Computed values

| formula | symmetry | case | method | result |
|---|---|---|---|---|
| Ag1 Al1 Cu1 | - | (100) film, about 8 Å thick, with Pt for the outermost Ag | GGA-PBE | work function 4.47 eV |
| ordered InP0.6As0.4(100) surface | I-4m2, #119 | 6.4 Å film | WC | electron affinity 4.42 eV |
| Co1 Fe1 Ni1 | P3m1, #156 | - | r²SCAN | density of states within about 0.2 eV of the Fermi energy 0.947 states/eV per atom; Fermi velocity averaged over the Fermi surface 3.052 10⁵ m/s; spin polarization ratio near the Fermi energy -72.09 %; maximum atom-resolved spin moment 2.821 Bohr magnetons |
| NbCu | P63/mmc | (10-10) surface, 13.8 Å film | PET-OMat-S (machine-learned potential) | surface energy per unit area 1.09 J/m² |